crystal; space group; functional; average C Bader charge [e]; average H Bader charge [e]; average O Bader charge [e]; average N Bader charge [e]
C₅H₅N₃O₄; P2₁/c, No. 14; r²SCAN+rVV10; 0.94; 0.21; -0.86; -0.76